unsupported (-111) nanosheet comprising 6 cationic layers of m-ZrO2 (P21/c), each face with 2 H2O taken up, 2 Gd-for-Zr substitution plus 1 O vacancy per 44 Å² cell, dopants in the slab center | r²SCAN on r²SCAN+rVV10 geometries (remark: not checked against measurements; sensitive to the arrangement of H) | size of the change in the vacuum-level discontinuity caused by doping 0.47 eV
unsupported (-111) nanosheet comprising 6 cationic layers of m-HfO2 (P21/c), with 2 H2O taken up on each face, doped with 1 Al for Hf and 1 interstitial H per 44 Å² cell, dopants in the middle layers | r²SCAN on r²SCAN+rVV10 geometries (remark: not checked against measurements; sensitive to the arrangement of H) | size of the change in the vacuum-level discontinuity caused by doping 0.23 eV